Calculated properties

Q: What does r²SCAN give for interstitial O close to the interfaces between SiO2 and both polar basal faces of 4H-SiC (model 3) (0.7 Å into the amorphous SiO2 from interface 1, the Si face, (0001), of 4H-SiC against SiO2, bonded to 1 C + 1 Si at charge +2, bonded to 2 Si at charge -2) (remark: one site in one model; the same calculation in HSE06 missed its lab check)?
A: The spacing of the (q/q−1) and (q+1/q) charge transition levels, U_eff = ε(q/q−1) − ε(q+1/q), at q = +1 is -0.15 eV.